{"formula": "ReVCoO7", "sg": "Cmc2_1", "xc": "r2SCAN+U", "density [g/cm³]": 3.66, "energy above competing phases [meV/atom]": 85}
{"formula": "PbAl5Ba5", "sg": "P-6m2", "xc": "r2SCAN", "density [g/cm³]": 4.74, "energy above competing phases [meV/atom]": -17, "cohesive energy [eV/atom]": 3.25, "states at Fermi level [per eV per atom]": 0.33}
{"formula": "AgYSe2", "sg": "P-42_1m", "xc": "r2SCAN+rVV10", "density [g/cm³]": 6.09, "cohesive energy [eV/atom]": 4.66, "lab value": "AgYSe2 (orthorhombic, AgErSe2 type, P212121): density 5.79 g/cm³ (X-ray density)"}
{"formula": "Ba2SiSe4", "sg": "P21/m", "xc": "PBE", "density [g/cm³]": 4.67, "energy above competing phases [meV/atom]": -92, "cohesive energy [eV/atom]": 4.17, "lab value": "density 4.9 g/cm³ (monoclinic, calculated from X-ray cell)"}
{"formula": "EuSrF4", "sg": "P4/mmm", "xc": "r2SCAN", "density [g/cm³]": 5.37, "energy above competing phases [meV/atom]": 0, "cohesive energy [eV/atom]": 5.41}
{"formula": "ScNaS2", "sg": "I4_1/amd", "xc": "r2SCAN", "density [g/cm³]": 2.80, "energy above competing phases [meV/atom]": 86, "cohesive energy [eV/atom]": 4.69}
{"formula": "ZnBaSi", "sg": "I4_1md", "xc": "PBE", "density [g/cm³]": 4.77, "energy above competing phases [meV/atom]": 76, "cohesive energy [eV/atom]": 2.83, "states at Fermi level [per eV per atom]": 0.30}
{"formula": "MnNaIO6", "sg": "P312", "xc": "r2SCAN+U", "density [g/cm³]": 4.46, "energy above competing phases [meV/atom]": -39}